Calculated properties

formula; symmetry; system; functional; remark; result
TiIrPdCu; F4̄3m, cubic; -; GGA-PBEsol; -; E_form -0.48 eV atom⁻¹
BiSe2S3F; P1; -; rVV10; -; bulk modulus B_0 20 GPa
Sc3B4; Immm; -; r²SCAN; -; "volumetric mass density 3.533 g cm⁻³; average nearest-neighbor distance ⟨d_NN⟩ 2.109 Å; lattice parameter a 3.164 Å; b-axis length 3.548 Å; c-axis lattice parameter 14.91 Å; mean distance between the Sc site and its first-shell neighbors 2.560 Å"
AlGaTe₃; Cc, monoclinic; -2% biaxial strain in the (100) plane; HSE; -; "computed E_g (direct) 1.464 eV; strain energy per atom 4.943 meV per atom; ⟨σ_∥⟩ (tension positive) -1.301 GPa"
RhAlF₆; R3̄, rhombohedral; -; PET-OMat-S (machine-learned potential); -; "stiffness matrix element C44 72.65 GPa; Poisson's ratio (Hill) 0.128; longitudinal acoustic velocity (polycrystalline average) 4.996 km s⁻¹; polycrystalline shear wave velocity 3.264 km s⁻¹; θ_D^el 467.6 K"
K2AlO2F; P-3m1; -; HSE; -; wavenumber of the lowest-lying optical phonon at the Brillouin zone centre (negative if imaginary) 113.8 cm⁻¹
Ta₄NbW; C2/m, monoclinic; -0.8% biaxial strain in the (010) plane; GGA-PBEsol; without LO-TO splitting; top zone-centre optical mode 214 cm⁻¹
Li₅CuO₄; C2/m, monoclinic; -; GW (G₀W₀@HSE06); -; computed band gap E_g 4.27 eV
ordered Hg₀.₈Zn₀.₂S; I4̄m2, tetragonal; +0.5% uniaxial strain along [100]; Stillinger-Weber (force field); -; "strain energy per atom 0.142 meV per atom; uniaxial stress (tension positive) 0.371 GPa"
Ca3GeF2; Cmcm; on the lattice of Ca3SnF2; PET-MAD-S 1.6 (machine-learned potential); without LO-TO splitting; top zone-centre optical mode 407 cm⁻¹
ordered Sc₀.₇₅Al₀.₂₅N; C2/m, monoclinic; -; r²SCAN; -; "shortest bond length from N to its first coordination sphere 2.128 Å; longest N–X distance (X = first-shell neighbor) 2.273 Å"
MgCd₅S₄TeSe; Cm, monoclinic; -; mBEEF; -; cell volume per atom 27.4 Å³ per atom
MoN2; P-6m2; at 8 GPa; DD-RSH-CAM; -; computed band gap E_g 1.24 eV
CdSiP₂ chalcopyrite; -; -1.5% biaxial strain in the (001) plane; GGA-PBEsol; without LO-TO splitting; top zone-centre optical mode 484 cm⁻¹
epsilon-Fe; -; -; MEAM (force field); without LO-TO splitting; top zone-centre optical mode 257 cm⁻¹
In₂PdClBr₃; Amm2, orthorhombic; -; r²SCAN; -; cell volume per atom 33.2 Å³ per atom